First-principles data

ordered PdSi$_{0.5}$Ge$_{0.5}$S$_4$ [P$\bar{1}$] was studied in LDA, where its mixing enthalpy with respect to C2/m PdSiS$_4$ and C2/m PdGeS$_4$ equals 1.743 meV/atom.